CrPd3Pt12 (No. 123), Fe incorporated on the Pt sublattice (site 2 of 5), 8.33% Fe; PBEsol+SOC; density of states within about 0.4 eV of the Fermi level 1.165 states/eV per atom; net spin moment of the cell 7.359 μB; largest spin moment on one atom 3.210 μB; largest orbital moment on one atom, in size 0.213 μB
SiTaTi (No. 127); LDA; density of states within about 0.4 eV of the Fermi level 0.634 states/eV per atom
Mg4Pd3 (R-3), neutral Mg vacancy (next to 2 Mg and 6 Pd), 28-atom cell; PBEsol; density of states within about 0.4 eV of the Fermi level 0.396 states/eV per atom
FeSiY (No. 129), neutral Y monovacancy, 24-atom cell; WC; density of states within about 0.4 eV of the Fermi level 0.872 states/eV per atom
Nb3Se4 (P63/m); HSE06; density of states within about 0.4 eV of the Fermi level 0.317 states/eV per atom
Ga5N2P2Sb (No. 8), neutral P monovacancy (site 2 of 2), 30-atom cell; HSE06; density of states within about 0.4 eV of the Fermi level 0.127 states/eV per atom
CoNiB (Fdd2); LDA; density of states within about 0.4 eV of the Fermi level 0.884 states/eV per atom
OSc3Zn (No. 221), neutral interstitial Ar, 40-atom cell; PBEsol; density of states within about 0.4 eV of the Fermi level 0.519 states/eV per atom
NTi2Zn (No. 194), Hf incorporated on the Ti sublattice, 1 in 16; r2SCAN; density of states within about 0.4 eV of the Fermi level 0.483 states/eV per atom
CaGa3Rh (No. 107), Si incorporated on the Ga sublattice (8-fold site), 1 in 15; PBEsol; density of states within about 0.4 eV of the Fermi level 0.471 states/eV per atom
AlCuMg14 (No. 187), neutral interstitial Cu, 48-atom cell; LDA (remark: doubtful); density of states within about 0.4 eV of the Fermi level 0.355 states/eV per atom
Ca3Ni4Si4 (No. 217), neutral Ca monovacancy, 33-atom cell; r2SCAN; density of states within about 0.4 eV of the Fermi level 0.501 states/eV per atom
Ag2Al (No. 8); r²SCAN+SOC; density of states within about 0.4 eV of the Fermi level 0.261 states/eV per atom
Mg3YZn3 (No. 176); r²SCAN+D3(BJ)-ATM; density of states within about 0.4 eV of the Fermi level 0.356 states/eV per atom
As2Ge2HfZr (No. 99), neutral interstitial Xe, 24-atom cell; r2SCAN; density of states within about 0.4 eV of the Fermi level 0.280 states/eV per atom
Ga3La2Pd4Si (No. 21), Cd incorporated on the Ga sublattice (4-fold site), 1 in 9; HSE06; density of states within about 0.4 eV of the Fermi level 0.447 states/eV per atom
Co2Y2Zn (No. 127); r2SCAN; density of states within about 0.4 eV of the Fermi level 0.889 states/eV per atom
Ge2SiC (R3m); AM05; density of states within about 0.4 eV of the Fermi level 0.137 states/eV per atom
Au2Ni3Sn2 (R-3m), neutral Ni vacancy (14-fold site), 28-atom cell; PBEsol; density of states within about 0.4 eV of the Fermi level 0.489 states/eV per atom
ZrTiN (Pmmn), Hf substituting for Zr, 12.5% Hf; r2SCAN; density of states within about 0.4 eV of the Fermi level 0.656 states/eV per atom
C3NS3Sc8 (No. 166), In incorporated on the Sc sublattice (6-fold site), 1 in 16; r²SCAN+SOC; density of states within about 0.4 eV of the Fermi level 0.300 states/eV per atom
ζ-Fe2N-type CW2; r2SCAN; density of states within about 0.4 eV of the Fermi level 0.460 states/eV per atom
Cu3Sn (No. 194), Cd incorporated on the Cu sublattice, 1 in 18; HSE06; density of states within about 0.4 eV of the Fermi level 0.206 states/eV per atom
C5Si3TaTi (No. 156), N incorporated on the C sublattice (site 2 of 5), 1 in 20; HSE06; density of states within about 0.4 eV of the Fermi level 0.130 states/eV per atom